Calculated properties

ordered Cd0.5Zn0.5Te (P3m1)
functional: DFT (PBEsol)
Voigt–Reuss–Hill shear modulus: 17.50 GPa
Hill-averaged Young's modulus: 46.42 GPa
elastic stiffness c11: 67.42 GPa
elastic stiffness c12: 33.88 GPa
elastic stiffness c13: 28.30 GPa